| Compound | Case | Method | Remark | Infrared band strength per cell for out-of-plane polarisation [km/mol] |
|---|---|---|---|---|
| hydroxylated (-111) face of monoclinic-phase ZrO2 with bridge-bonded OH at an areal density of 4.5 nm⁻² | band of the bend of OH bonded to two Zr (the 2nd highest in wavenumber of 4 such; one mode per cell) at the reacting site after the step O-H* + MoO2Cl2 → O-MoO2Cl* + HCl, simulation cell of 1.3 nm² | r2SCAN+rVV10 | not checked against measurements; the product may have lower forms | 2.0 |